Computed values

a-InGaZnO4 at a low density of 4.75 g/cm³, O atom (bonded to 1 In and 2 Ga at 1.86 to 2.09 Å), quenched structure 8, no defects by LAK on r2SCAN geometries (remark: such values missed their lab check; a learned potential made the glass) -> ¹⁷O quadrupole coupling C_Q (eQV_zz/h) 4.72 MHz